First-principles data

| formula | case | theory | remark | shift of the vacuum level from the unmodified surface (against the potential deep in the slab) [eV] |
|---|---|---|---|---|
| initially bare Si(111), with adatoms and rest atoms (2×2), after adsorbing 11.7 Br per nm² | 1.53 nm² cell | r²SCAN+rVV10 | a rebuilt layer, which a real surface needn't reach; this coverage is unstable against its neighbours, or a lower structure was missed; this method missed its lab check on level shifts | 0.75 |
| Ge(100)-(2×1) with each dimer capped by two H, one per atom, plus 0.8 adsorbed O per nm² | 1.28 nm^2 surface supercell | RPBE//r²SCAN+rVV10 | r2SCAN+rVV10 missed its lab check on level shifts | 0.01 |